Calculated properties

CaLa₅In₆ (Cmmm, No. 65) by r²SCAN => volume 31 Å³/atom